Ni2TeCS2 in P21; PET-OMat-S (machine-learned potential); formation energy: 0.19 eV atom⁻¹
TaMoN2 in Imm2; MACE-MPA-0 (machine-learned potential); lowest optical phonon frequency at Γ (imaginary shown as negative): 159.3 cm^-1
SiGe in Cm, No. 8; DFT (PBEsol); v_t (polycrystal): 3.781 km/s; θ_D from elastic constants: 448.4 K
Sn6SSe2Te3 in C2/m, No. 12, under biaxial strain of -1% in the (001) plane; PET-OMAD-S (machine-learned potential); volume per atom: 27.9 Å3/atom
SnGe5Se2Te4 in Cm, No. 8, +2% uniaxial deformation along [001]; DFT (PBE); effective mass of electrons: 0.16 mₑ
In3GaP2As2 in Cm, +1% uniaxial strain along [010]; HSE06@PBE; theoretical direct gap E_g,dir: 0.825 eV
GaAl5N6 in P3m1; PET-OMat-S (machine-learned potential); volume per atom: 10.8 Å3/atom
NbTi3O8 in Pmm2, No. 25; DFT (PBEsol); volume per atom: 17.3 Å3/atom
MnPdPtCo in P4mm, No. 99; MACE-MPA-0 (machine-learned potential) (remark: doubtful: it relaxed to a cell whose proportions differ from the given one's by over 8%); c44: 92.07 GPa; Poisson's ratio (Voigt–Reuss–Hill average): 0.327; polycrystalline P-wave velocity: 4.362 km/s; v_t (polycrystal): 2.214 km/s; θ_D from elastic constants: 306.2 K
PbSi7C8 in P3m1, No. 156, -0.75% uniaxial deformation along [0001]; DFT (LDA); volume per atom: 10.9 Å3/atom
Pb3HfTi2O9 in P4mm, No. 99; SevenNet-l3i5 (machine-learned potential); lowest optical phonon frequency at Γ (imaginary shown as negative): 20.50 cm^-1
CSn3O8 in R3m, No. 160; DFT (r2SCAN); theoretical bandgap energy: 0.95 eV
Ge2Mn2O5 in P-3m1, No. 164; rev-vdW-DF2; formation energy: -1.33 eV atom⁻¹
Hg2ZnTe3 in C2, +1% biaxial strain in the (100) plane; DFT (PBEsol); d_max from Te to its first coordination shell: 3.107 Å; out-of-plane strain ε_⊥ for the (100) orientation: -0.834 %
Ba2BiTaO6 in P4/mmm; DFT (PBE); volume per atom: 16.4 Å3/atom
Sn2Ge3Si3 in R3m, No. 160; PET-OMat-S (machine-learned potential); formation energy: 0.11 eV atom⁻¹
aluminum nitride in P-6m2, No. 187; DFT (PBEsol); energy relative to zinc blende: 736.1 meV per atom
In2GaNAs2 in Imm2, No. 44, under biaxial strain of +1.6% in the (010) plane; DFT (PBE); theoretical bandgap energy: 0.00 eV
fcc scandium dihydride; DFT (PBEsol); average DOS within approximately ±0.2 eV of the Fermi level: 0.234 states/eV per atom; average Fermi velocity: 5.662 10⁵ m/s
CsCl-type RuSi in Pm-3m; DFT (PBEsol) (remark: doubtful); average DOS within approximately ±0.2 eV of the Fermi level: 0.135 states/eV per atom
cesium aluminate in Fd-3m, No. 227; hybrid DFT (HSE06); theoretical direct gap E_g,dir: 6.175 eV
monoclinic InGaO3 in C2/m; DFT (PBE); theoretical density: 5.999 g cm⁻³; average nearest-neighbor distance: 1.925 Å; unit-cell edge length a: 13.21 Å; unit-cell parameter b: 3.269 Å; cell length c: 6.093 Å; conventional-cell β: 101.8 degrees
BiSbSeTe2, sheet, +3.2% uniaxial strain in its plane, at right angles to a shortest lattice vector; HSE06@PBE (remark: doubtful); electron affinity (EA): 4.65 eV
B1 lithium chloride; r2SCAN+D3(BJ); energy difference ΔE with respect to the I4/mmm phase: -82.78 meV per atom